Calculated properties

Calculations on CaMgCu (P-62m) with r²SCAN yield a plasma frequency of 4.62 eV, a v<sub>F</sub>,rms of 5.85 ×10⁵ m/s, a λ × ρ<sub>0</sub> of 14.5 ×10⁻¹⁶ Ω m², a lowest plasma frequency ω<sub>p</sub> of 4.40 eV, a Drude plasma energy (maximum over directions) of 5.04 eV and a resistivity–mean free path product along the best axis of 12.9 ×10⁻¹⁶ Ω m².

With r²SCAN, we obtain for CaZn<sub>10</sub>Al<sub>2</sub> (Fmmm) a plasma frequency of 5.44 eV, a v<sub>F</sub>,rms of 9.06 ×10⁵ m/s, a λ × ρ<sub>0</sub> of 16.4 ×10⁻¹⁶ Ω m², a lowest plasma frequency ω<sub>p</sub> of 4.87 eV, a Drude plasma energy (maximum over directions) of 6.33 eV and a resistivity–mean free path product along the best axis of 12.8 ×10⁻¹⁶ Ω m².

Calculations on CuAl<sub>2</sub>Se<sub>4</sub> (I-42m) with r²SCAN yield a plasma frequency of 2.50 eV, a v<sub>F</sub>,rms of 3.08 ×10⁵ m/s, a λ × ρ<sub>0</sub> of 25.3 ×10⁻¹⁶ Ω m², a lowest plasma frequency ω<sub>p</sub> of 1.33 eV, a Drude plasma energy (maximum over directions) of 2.91 eV and a resistivity–mean free path product along the best axis of 19.6 ×10⁻¹⁶ Ω m².

With r²SCAN, we obtain for LaScAgGa (F-43m) a plasma frequency of 2.54 eV, a v<sub>F</sub>,rms of 2.75 ×10⁵ m/s and a λ × ρ<sub>0</sub> of 23.3 ×10⁻¹⁶ Ω m².

With r²SCAN, we obtain for NbV<sub>3</sub>Ru<sub>2</sub> (Cmmm) a plasma frequency of 4.54 eV, a v<sub>F</sub>,rms of 4.43 ×10⁵ m/s, a λ × ρ<sub>0</sub> of 12.3 ×10⁻¹⁶ Ω m², a lowest plasma frequency ω<sub>p</sub> of 4.03 eV, a Drude plasma energy (maximum over directions) of 4.80 eV and a resistivity–mean free path product along the best axis of 11.0 ×10⁻¹⁶ Ω m².

Calculations on Sr<sub>2</sub>PdZn<sub>2</sub> (C2/m) with r²SCAN yield a plasma frequency of 3.38 eV, a v<sub>F</sub>,rms of 4.49 ×10⁵ m/s, a λ × ρ<sub>0</sub> of 21.4 ×10⁻¹⁶ Ω m², a lowest plasma frequency ω<sub>p</sub> of 2.84 eV, a Drude plasma energy (maximum over directions) of 3.91 eV and a resistivity–mean free path product along the best axis of 16.4 ×10⁻¹⁶ Ω m².

With r²SCAN, we obtain for ErHg2 (P6/mmm) a plasma frequency of 5.75 eV, a v<sub>F</sub>,rms of 7.79 ×10⁵ m/s, a λ × ρ<sub>0</sub> of 12.2 ×10⁻¹⁶ Ω m², a lowest plasma frequency ω<sub>p</sub> of 5.02 eV, a Drude plasma energy (maximum over directions) of 6.99 eV and a resistivity–mean free path product along the best axis of 8.23 ×10⁻¹⁶ Ω m².

With r²SCAN, we obtain for HfPt<sub>2</sub>Ga<sub>2</sub> (Pmmn) a plasma frequency of 4.16 eV, a v<sub>F</sub>,rms of 5.18 ×10⁵ m/s, a λ × ρ<sub>0</sub> of 16.1 ×10⁻¹⁶ Ω m², a lowest plasma frequency ω<sub>p</sub> of 2.61 eV, a Drude plasma energy (maximum over directions) of 4.82 eV and a resistivity–mean free path product along the best axis of 12.2 ×10⁻¹⁶ Ω m².

Calculations on Sc<sub>5</sub>MgSb<sub>6</sub> (C2/m) with r²SCAN+rVV10 yield a plasma frequency of 2.78 eV, a v<sub>F</sub>,rms of 6.03 ×10⁵ m/s, a λ × ρ<sub>0</sub> of 40.3 ×10⁻¹⁶ Ω m², a lowest plasma frequency ω<sub>p</sub> of 2.74 eV, a Drude plasma energy (maximum over directions) of 2.82 eV and a resistivity–mean free path product along the best axis of 39.8 ×10⁻¹⁶ Ω m².

Calculations on BaHg (Pm-3m) with r²SCAN yield a plasma frequency of 5.00 eV, a v<sub>F</sub>,rms of 7.09 ×10⁵ m/s and a λ × ρ<sub>0</sub> of 14.4 ×10⁻¹⁶ Ω m².

With r²SCAN, we obtain for Pd<sub>4</sub>Au (Immm) a plasma frequency of 5.45 eV, a v<sub>F</sub>,rms of 3.69 ×10⁵ m/s, a λ × ρ<sub>0</sub> of 8.67 ×10⁻¹⁶ Ω m², a lowest plasma frequency ω<sub>p</sub> of 5.16 eV, a Drude plasma energy (maximum over directions) of 5.87 eV and a resistivity–mean free path product along the best axis of 7.05 ×10⁻¹⁶ Ω m².

Calculations on WMnNi<sub>6</sub> (P4/mmm) with r²SCAN yield a plasma frequency of 2.11 eV, a v<sub>F</sub>,rms of 2.51 ×10⁵ m/s, a λ × ρ<sub>0</sub> of 37.8 ×10⁻¹⁶ Ω m², a lowest plasma frequency ω<sub>p</sub> of 1.59 eV, a Drude plasma energy (maximum over directions) of 2.32 eV and a resistivity–mean free path product along the best axis of 29.6 ×10⁻¹⁶ Ω m².